crystal & space group & case & theory & remark & result \\
\hline
Sc5Rh(20-1) surface & C2/m & Sc-terminated, with Sc and Sc beneath and, on the other side, Sc-terminated, with Sc and Rh beneath & r²SCAN & - & mean surface energy γ 1.36 J/m2; mean tensile surface stress averaged over in-plane directions 1.2 N/m \\
SrZr6O2F22 & P63mc & Nb on Zr's site, site 6c at 0.17 0.83 0.38 & r²SCAN with HSE06 band edges & The perfect crystal gains by a distortion that a defect or a carrier set off in another calculation, so it is probably unstable at 0 K, and these numbers are for the undistorted form & full width at half maximum of the emission band at 300 K for hole capture at charge 0 0.76 eV \\
ordered CdTe0.25Se0.75 & P-43m & Te_Cd, optimal growth conditions for forming the defect & r²SCAN+rVV10 with HSE06 band edges & - & defect formation energy at the valence band maximum (q = +2) 0.70 eV; defect formation energy at the valence band maximum (q = +1) 1.04 eV; defect formation energy at the valence band maximum (q = 0) 1.65 eV; defect formation energy at the valence band maximum (q = -1) 3.12 eV; defect formation energy at the valence band maximum (q = -2) 4.71 eV \\
Mg2CdSe3 & Cc & In_Cd & r²SCAN+rVV10 with HSE06 band edges & further charges may be stable & no. of unpaired electrons for defect charge +1 0.00; no. of unpaired electrons for defect charge 0 1 \\
tungstenite (tungsten disulphide) & P6_3/mmc & (N_S–O_S) defect complex & HSE06 & - & pairing energy for N_S⁻ + O_S⁰ -> (N_S–O_S)⁻ (positive if bound) 0.12 eV \\
BaSrCu2Se2F2 & P4mm & H_i & r²SCAN with HSE06 band edges & - & no. of unpaired electrons for defect charge +1 0.00; no. of unpaired electrons for defect charge 0 1; no. of unpaired electrons for defect charge -1 0.00 \\
Cu2MgO4 & I4_1/a & N_O & HSE06 & - & (+/0) level relative to the valence band maximum 0.88 eV; (+/0) level's depth below the conduction band minimum 1.23 eV \\
AuGaS2 & Cc & Cl_S, under growth conditions most conducive to the defect, on the 4a site at (0.26, 0.17, 0.77) & r²SCAN with HSE06 band edges & further charges may be stable & E_form (E_F at midgap) 1.74 eV \\
ZrCr5P3 & P21/m & (001) surface, ending in Zr over Cr & r²SCAN & - & work function φ 2.9 eV \\
CsReO4 & Pnma & (011) surface, ending in half a plane of O over Re, half a plane of O and O & r²SCAN & - & surface energy γ 0.2 J/m2 \\
Zr2Ni2InSb(001) surface & I-42d & Zr2InSb-terminated, with 2 Ni beneath, from the bulk band edges & HSE06 & - & electron affinity (EA) 3.9 eV \\
γ-Sr2GeSe4 & - & F_Se, 4b site (0.25, 0.08, 0.81) & r²SCAN+rVV10 with HSE06 band edges & further charges may be stable & (+/−) level relative to the valence band maximum 1.69 eV; (+/−) level's depth below the conduction band minimum 1.01 eV \\
potassium tritelluride(100) surface & Pnma & Te-terminated, with K2Te beneath, from the bulk band edges & r²SCAN+rVV10 & - & ionization energy 4.9 eV \\
Hf7ZrO16 & I-4m2 & neutral O vacancy, site 8i at 0.25 0 0.4, O-rich & r²SCAN & - & energy of formation 6.4 eV \\
Cu2ZnGe0.375Sn0.625S4 & I-42m & randomly substituted solid solution & r²SCAN & - & average nearest-neighbor distance d(Ge–S) 2.27 Å; average nearest-neighbor distance d(Sn–S) 2.43 Å \\
ordered W0.5Mo0.5S2 & P-3m1 & H_i, optimal growth conditions for forming the defect & r²SCAN+rVV10 with HSE06 band edges & - & defect formation energy at the valence band maximum (q = +1) 1.40 eV; defect formation energy at the valence band maximum (q = -1) 3.31 eV \\